Simulation summary

1. amorphous In-Ga oxide (In:Ga = 1:5), O atom (neighbours Ga at 1.83 Å (which has 4 O), Ga at 1.86 Å (4 O), Ga at 1.93 Å (4 O); 2.45 Å from the defect) at interstitial H (charge -1; as H on metal; nearest metals Ga at 1.7 Å, Ga at 1.8 Å, Ga at 2.7 Å, Ga at 3.2 Å and Ga at 3.2 Å): r²SCAN ΔSCF (remark: not checked against measurements; a learned potential made the glass; usually not the lowest form at this charge; without the cell's charged background, about 0.2 eV higher per unit of positive charge) O 1s binding energy relative to the average for oxygen in the defect-free film 0.15 eV
2. Al2O3 on InGaZnO4 (both amorphous), O atom (bonded to 1 Al at 1.76 Å and 2 In at 2.05 to 2.16 Å; 4.2 Å from the defect's centre; 2.0 Å into the amorphous InGaZnO4 from the interface) at an O vacancy with added 2 Cl (charge 0; 0.9 Å into the amorphous InGaZnO4 from the interface) in a stack: HSE06 ΔSCF (remark: atoms' shifts narrowly missed their lab check; one small model of the interface; includes a wider rearrangement of the stack) core-level shift (CLS) of O 1s from its mean binding energy inside the pristine (defect-free) amorphous InGaZnO4 -0.62 eV
3. amorphous ternary oxide containing gallium and zinc in a mole ratio of 2 to 1, O atom (of a hydroxyl; neighbours Ga at 1.85 Å (which has 4 O), Ga at 1.87 Å (4 O); H at 1.053 Å; 1.05 Å from the defect) at interstitial H (charge +1; as a hydroxyl; nearest metals Ga at 2.2 Å, Ga at 2.4 Å, Ga at 2.6 Å, Ga at 3.1 Å and Zn at 3.3 Å): LAK ΔSCF on r²SCAN geometries (remark: a learned potential made the glass; without the cell's charged background, about 0.2 eV higher per unit of positive charge) O 1s binding energy relative to the average for oxygen in the defect-free film 1.23 eV
4. bare, unpassivated (101) surface of the anatase polymorph of TiO2, O atom (bonded to C, and to Ti of the surface; one of 2 alike) of intact adsorbed Mo(CO)6, coverage 0.86 per nm²: r²SCAN ΔSCF on r²SCAN+rVV10 geometries (remark: not checked against measurements) ΔE_B(O 1s) vs. O bonded to C in gas-phase molybdenum hexacarbonyl -0.31 eV, initial-state part of the O 1s shift (relative to O bonded to C in gaseous hexacarbonylmolybdenum) 0.75 eV, final-state (screening) part of the O 1s shift (relative to O bonded to C in gaseous hexacarbonylmolybdenum) -1.06 eV
5. HfO2 on InGaZn4O7 (both amorphous), O atom (bonded to 1 H at 1.00 Å and 2 Hf at 2.07 to 2.21 Å; bonded to the added H; 2.2 Å into the amorphous HfO2 from the interface) at an O vacancy with added 2 H (charge +4; 1.8 Å into the amorphous HfO2 from the interface) in a stack: PBEsol ΔSCF on HSE06 geometries (remark: atoms' shifts narrowly missed their lab check; one small model of the interface; includes a wider rearrangement of the stack; the passivant doesn't stay bonded at the defect) O 1s core-level shift relative to the same atom in the defect-free structure 2.09 eV, ΔE_B^initial(O 1s) vs. the same atom without the defect 1.31 eV, final-state (screening) contribution to the O 1s binding energy shift relative to the same atom in the defect-free structure 0.78 eV
6. amorphous In-Ga-Zn oxide (In:Ga:Zn = 10:1:1), O atom (neighbours In at 2.12 Å (which has 6 O), In at 2.15 Å (5 O), In at 2.20 Å (6 O), In at 2.27 Å (5 O)), defect-free, quenched sample 7: LAK ΔSCF on r²SCAN geometries (remark: not checked against measurements; a learned potential made the glass) O 1s binding energy relative to the average for oxygen in the defect-free film -0.08 eV
7. bare hexagonal La2O3(0001) surface, O atom (in CHO2; bonded to C, and to 2 La of the surface) of reacted HCOOH (split into CHO2 (on La) and H (on O)), coverage 0.83 per nm²: PBEsol ΔSCF on r²SCAN+rVV10 geometries (remark: not checked against measurements; other products may be lower; a little less sure, as it converged slowly) E_B(O 1s) − E_B(O 1s, O bonded to C in HCOOH gas) -2.59 eV